MACE-MPA-0 (machine-learned potential) predicts that a neutral Ba vacancy in Ba2PtInO6 in Fm-3m (30-atom cell, from the pure elements) has an energy of formation of 7.7 eV. MACE-MPA-0 (machine-learned potential) gives the neutral Cu_Sc defect (10-fold site) in Sc-Cu-Ga compound Sc2CuGa2 in C2/m, monoclinic (30-atom cell, μ_i = μ_i(pure element)) an energy of formation of 1.7 eV. r²SCAN gives the neutral V_Zr defect (4-fold site) in Zr4SiC2 in P2_1/m, monoclinic (28-atom cell, μ_i = μ_i(pure element)) an energy of formation of 6.0 eV. GGA-PBEsol gives the neutral V_Sn defect (site 1 of 3) in Ba-Pd-Au-Sn compound Ba2Pd3AuSn4 in P-4m2, tetragonal (30-atom cell, μ_i = μ_i(pure element)) an energy of formation of 2.1 eV. HSE06 gives the neutral V_Al defect (site 1 of 4) in scandium indium aluminum nitride ScInAl2N4 in P3m1, trigonal (48-atom cell, μ_i = μ_i(pure element)) (remark: doubtful: it includes the strain energy of another functional's geometry) an energy of formation of 9.1 eV. optB86b-vdW predicts that the neutral V_Se defect (next to 1 Ag, 2 Bi and 3 Sr) in strontium silver bismuth selenide SrAgBiSe3 in P2_1/m, monoclinic (24-atom cell, μ_i = μ_i(pure element)) (remark: doubtful: it includes the strain energy of another functional's geometry) has an energy of formation of 2.0 eV. PET-OMAD-S (machine-learned potential) predicts that a neutral La vacancy (14-fold site) in La5Al2Sn in I4/mcm (32-atom cell, from the pure elements) has an energy of formation of 1.7 eV. HSE06 predicts that a neutral Pd vacancy (site 2 of 3) in La2Pd4NiSb3 in P-4m2 (30-atom cell, from the pure elements) (remark: doubtful: it includes the strain energy of another functional's geometry) has an energy of formation of 1.6 eV. r²SCAN predicts that the neutral Al_Au defect (site 1 of 3) in Ba-Au-Al compound Ba4Au3Al in Pmm2, orthorhombic (32-atom cell, μ_i = μ_i(pure element)) has an energy of formation of 1.3 eV. r²SCAN gives the neutral O_i defect in Ni-Cu-Al compound Ni2CuAl3 in P2_1/m, monoclinic (24-atom cell, μ_i = μ_i(pure element)) an energy of formation of -0.9 eV. GGA-PBEsol predicts that the neutral V_Sr defect in Sr-Ca-Ag compound SrCa3Ag4 in Pmm2, orthorhombic (32-atom cell, μ_i = μ_i(pure element)) has an energy of formation of 2.1 eV. GGA-PBEsol predicts that a neutral Ba vacancy (site 2 of 2) in BaBiO3 in R3 (30-atom cell, from the pure elements) has an energy of formation of 6.7 eV.